- CsNaCeS3 (space group P21/m): r2SCAN+rVV10 b-axis electron effective mass 38 mₑ